Compound  Symmetry  Case  Functional  Remark  Result
tungsten  Pm-3n, #223  Br bound to a monovacancy, lowest-energy W site, Br with 10 W neighbours, energy includes creating the vacancy, referenced to gaseous Br2  RPBE on rescaled r²SCAN geometries  not checked against measurements  dissolution energy neglecting zero-point vibrations 5.17 eV; E_sol incl. r2SCAN ZPE 5.19 eV
AlTiN2  I41/amd, #141  Pd on the N site, atomically ordered alloy  r²SCAN  not checked against measurements  defect formation energy of dissolved Pd, chemical potentials set by bulk Pd and N2 8.56 eV
OsAl  Pm-3m  Sn on Os's site, rich limits set by the pure elements or spontaneous vacancies, ignoring other compounds  optB86b-vdW on r²SCAN geometries  not checked against measurements  solution energy of Sn under Os-rich conditions, relative to bulk Sn 1.35 eV; solution energy of Sn under Al-rich conditions, relative to bulk Sn 0.61 eV
TaN  P-62m  Zn on N's site, rich limits set by the pure elements or spontaneous vacancies, ignoring other compounds  r²SCAN  not checked against measurements; may not be converged with the cell's size  solution energy of Zn under Ta-rich conditions, relative to bulk Zn 5.47 eV; solution energy of Zn under N-rich conditions, relative to bulk Zn 8.17 eV
cobalt aluminide  Pm-3m, #221  V_Co–P complex, P coordination: 8 Al + 6 Co, incl. E_f of the Co vacancy, μ_P from P2(g), μ_Co from elemental Co  RPBE on rescaled r²SCAN geometries  not checked against measurements; run without spin, though r2SCAN would give the crystal moments  dissolution energy neglecting zero-point vibrations 1.74 eV; E_sol incl. r2SCAN ZPE 1.77 eV
trinickel silicide  Pm-3m, #221  Rh on the Si site  RPBE on r²SCAN geometries  not checked against measurements  solution energy of Rh relative to bulk Rh and bulk Si 2.80 eV
densified a-SiO2 with one extra Co atom  -  net charge +3, Fermi energy at midgap, cell average over ground-state sites  HSE06 on r²SCAN geometries  not checked against measurements; the glass is a bond-switching model; charge or spin leaves the guest in some cells; an electronic state is unsure  solution energy relative to a free cobalt atom 3.18 eV
nickel disilicide  Fm-3m, #225  In on the Si site  PBEsol on r²SCAN geometries  not checked against measurements  solution energy of In relative to bulk In and bulk Si 0.98 eV
Zr interstitial in a-HfO2  -  net charge +4, Fermi energy at midgap, cell average over ground-state sites  DD-PBE0 on r²SCAN geometries  not checked against measurements; a learned potential made the glass  solution energy relative to a free zirconium atom -10.22 eV
niobium diboride  P6/mmm, #191  Ti on the Nb site  optB86b-vdW on r²SCAN geometries  not checked against measurements  solution energy of Ti relative to bulk Ti and bulk Nb -1.20 eV
palladium silicide  P-62m, #189  Ge at an interstitial site  RPBE on r²SCAN geometries  not checked against measurements  dissolution energy of Ge, referenced to bulk Ge 0.23 eV
niobium carbide  Fm-3m, #225  Li on the Nb site  optB86b-vdW on r²SCAN geometries  not checked against measurements; may not be converged with the cell's size  solution energy of Li relative to bulk Li and bulk Nb 2.14 eV